{"formula": "gas-phase dissociative ionization e⁻ + guan → (CH3)2CHNC(N(CH3)2)NC(CH3)2 + H⁺ + 2 e⁻", "case": "parent molecule: the neutral radical of the N,N'-diisopropyl-2-dimethylamidoguanidinato ligand", "xc": "B2GP-PLYP-D3(BJ)//ωB97X-D3(BJ)", "remark": "not checked against measurements", "thermochemical threshold at 0 K [eV]": 14.51}
{"formula": "gas-phase electron-impact dissociative ionization e + SiF3(SH) → SiF3⁺ + SH + 2e", "xc": "r²SCAN-D4//ωB97X-D3(BJ)", "remark": "not checked against measurements", "thermochemical threshold at 0 K [eV]": 13.22}
{"formula": "the gas-phase ion-pair formation e⁻ + NbO → Nb⁺ + O⁻ + e⁻", "xc": "PBE0-D3(BJ)//ωB97X-D3(BJ)", "remark": "not checked against measurements; an atom's spin-orbit lowering may be too small", "thermochemical threshold at 0 K [eV]": 12.84}
{"formula": "O⁺ fragment ion production via e⁻ + POF2 → PF2 + O⁺ + 2e⁻ in the gas phase", "xc": "PBE0-D3(BJ)//ωB97X-D3(BJ)", "remark": "not checked against measurements", "thermochemical threshold at 0 K [eV]": 18.89}